Simulation summary

We ran DFT-PBEsol on atomic selenium adsorbed on the (111) surface of Cu in Fm3̄m, No. 225 (unreconstructed, with the B step (close-packed, with a triangular microfacet), on the vicinal (332) surface with terraces 11.7 Å wide, one Se per 7.6 Å of step, with Se in the terrace's middle, in an hcp hollow, bonded to 3 Cu of the terrace) (remark: converged only to about 0.04 eV) and found that its work-function shift Δφ with respect to the clean surface is 0.15 eV.